Crystal & Space group & Case & Method & Remark & Result \\
\hline
W$_2$NbS$_4$Se$_2$ & Cm & Cl$_\text{S}$ (site 3 of 4), Cl doping level: 25% & PBE+D3(BJ) & doubtful: the average over energy may be far from the value at the Fermi level itself, and can even change the other way & density of states N(E) averaged over approximately E$_F$ ± 0.4 eV 0.025 states/eV per atom \\
InAg$_2$AuO$_2$ & P2$_1$/m & - & revPBE & - & density of states N(E) averaged over approximately E$_F$ ± 0.4 eV 0.140 states/eV per atom \\
TiCrP & P-62m & - & r²SCAN+rVV10 & - & density of states N(E) averaged over approximately E$_F$ ± 0.4 eV 0.573 states/eV per atom \\
MnCoFe$_5$Ni & P4/mmm & - & PBEsol & - & density of states N(E) averaged over approximately E$_F$ ± 0.4 eV 1.224 states/eV per atom; spin polarisation of the electronic states near the Fermi level -5.72 %; largest local spin magnetic moment μ$_{spin}$ 2.373 μ_B \\
Hf$_5$Ga$_3$ & P6$_3$/mcm & - & PBE & doubtful: the average over energy may be far from the value at the Fermi level itself, and can even change the other way & density of states N(E) averaged over approximately E$_F$ ± 0.4 eV 0.691 states/eV per atom \\
CoS2 & Pa-3 & Se substituting for S, 6.25% Se & AM05 & - & density of states N(E) averaged over approximately E$_F$ ± 0.4 eV 0.745 states/eV per atom; spin polarisation of the electronic states near the Fermi level 2.19 %; largest local spin magnetic moment μ$_{spin}$ 0.203 μ_B \\
Ta$_2$TiC$_3$ & I4/mmm & Va$_\text{Ta}^{0}$, supercell of 30 atoms & PBEsol & - & density of states N(E) averaged over approximately E$_F$ ± 0.4 eV 0.252 states/eV per atom \\
Mo$_4$NbY & F$\bar{4}$3m & neutral $\mathrm{Nb_{Y}}$, 24-atom supercell & PBEsol & - & density of states N(E) averaged over approximately E$_F$ ± 0.4 eV 0.722 states/eV per atom \\
NiAs-type CrSb & P63/mmc & (11-20) surface, 8.0 Å film & PBE & - & density of states N(E) averaged over approximately E$_F$ ± 0.4 eV 0.613 states/eV per atom; spin polarisation of the electronic states near the Fermi level 43.72 %; largest local spin magnetic moment μ$_{spin}$ 3.246 μ_B \\
Lu2FeAl3 & R-3m & neutral Fe vacancy, 24-atom cell & PBE & - & density of states N(E) averaged over approximately E$_F$ ± 0.4 eV 0.750 states/eV per atom; spin polarisation of the electronic states near the Fermi level -16.22 %; total spin moment m$_s$ of the cell 4.56 μ_B; largest local spin magnetic moment μ$_{spin}$ 1.821 μ_B \\
HfZrTiN3 & P3m1 & - & PBEsol & - & density of states N(E) averaged over approximately E$_F$ ± 0.4 eV 0.340 states/eV per atom \\
MoNiP & P$\bar{6}$2m & As$_\text{P}$ (3-fold site), As doping level: 16.7% & PBE & - & density of states N(E) averaged over approximately E$_F$ ± 0.4 eV 0.664 states/eV per atom \\
La$_2$MgIn$_9$ & P$\bar{3}$m1 & Mg$_\text{i}^{0}$, supercell of 36 atoms & r²SCAN & - & density of states N(E) averaged over approximately E$_F$ ± 0.4 eV 0.473 states/eV per atom \\
Th3Sc & Pm-3m & - & PBEsol & doubtful & density of states N(E) averaged over approximately E$_F$ ± 0.4 eV 1.530 states/eV per atom; ΔE$_{mix}$ vs. Fm$\bar{3}$m Th and Fm$\bar{3}$m Sc 56.05 meV/atom \\
TaNbCo$_3$Cu$_3$ & P$\bar{6}$m2 & Mn$_\text{Cu}$, Mn doping level: 16.7% & TPSS & - & density of states N(E) averaged over approximately E$_F$ ± 0.4 eV 0.678 states/eV per atom \\
Ti$_2$CSn MAX phase & P6$_3$/mmc & In$_\text{Sn}$, 1 in every 8, with +1.6% equibiaxial strain parallel to (0001) in the ordered crystal's frame & optB86b-vdW & - & density of states N(E) averaged over approximately E$_F$ ± 0.4 eV 0.479 states/eV per atom \\
HfTiSe2Te2 & P3m1 & As substituting for Se (next to 3 Hf), 25% As & PBE & - & density of states N(E) averaged over approximately E$_F$ ± 0.4 eV 0.401 states/eV per atom \\
TiHfCN & P4/mmm & neutral H interstitial, 32-atom cell & PBEsol & - & density of states N(E) averaged over approximately E$_F$ ± 0.4 eV 0.297 states/eV per atom \\
Ni$_4$Co$_3$Pt & P4/mmm & Cu$_\text{Ni}$ (next to 4 Co, 4 Ni and 4 Pt), Cu doping level: 12.5% & PBEsol & - & density of states N(E) averaged over approximately E$_F$ ± 0.4 eV 1.250 states/eV per atom; spin polarisation of the electronic states near the Fermi level -62.78 %; total spin moment m$_s$ of the cell 15.03 μ_B; largest local spin magnetic moment μ$_{spin}$ 1.728 μ_B \\
NbSi$_3$C$_4$ & P3m1 & - & PBEsol & - & density of states N(E) averaged over approximately E$_F$ ± 0.4 eV 0.251 states/eV per atom \\
TiMo$_3$CN$_3$ & P3m1 & - & TPSS & - & density of states N(E) averaged over approximately E$_F$ ± 0.4 eV 0.447 states/eV per atom \\
lautite (CuAsS) & - & - & RPBE & - & density of states N(E) averaged over approximately E$_F$ ± 0.4 eV 0.094 states/eV per atom \\
Ti$_2$CoAl$_3$ & Pmm2 & Va$_\text{Al}^{0}$ (site 5 of 6), supercell of 48 atoms & PBEsol & - & density of states N(E) averaged over approximately E$_F$ ± 0.4 eV 0.768 states/eV per atom; spin polarisation of the electronic states near the Fermi level 0.71 %; total spin moment m$_s$ of the cell 2.516 μ_B; largest local spin magnetic moment μ$_{spin}$ 0.819 μ_B \\
PbSi5Ge6 & P3m1 & Bi substituting for Ge (site 2 of 6), 1 in 18 & PBE & - & density of states N(E) averaged over approximately E$_F$ ± 0.4 eV 0.205 states/eV per atom \\